{"formula": "dried a-SiO2 substrate with strained Si exposed at the surface and free OH at 1.4 groups/nm²", "case": "MoOCl4 adsorbed, 1.45 nm² cell", "xc": "rev-vdW-DF2//r2SCAN+rVV10", "remark": "not checked against measurements; one patch of a glass that a learned potential made; the slab has a lower form", "E_ads of the molecule (negative = bound) [eV]": -0.71}
{"formula": "Mo(110)-(2×1) with 0.5 ML of O in threefold hollow sites", "case": "surface Mo atom (bonded to O and 10 Mo, and to C of the adsorbate; 1.0 Å below the adsorbate-free surface's top heavy atom; one of 2 alike) beside reacted Mo(CO)6 (split into C5MoO5 (on Mo and O) and CO (on Mo)), coverage 0.89 per nm²", "xc": "r2SCAN on r2SCAN+rVV10 geometries", "remark": "other products may be lower", "ground-state Bader charge of Mo [e]": 0.59, "QTAIM charge of Mo in the presence of the core hole, including the hole's charge [e]": 0.14, "spread of initial-state Mo 3d5/2 binding-energy shifts over like sites (maximum minus minimum) [eV]": 0.08}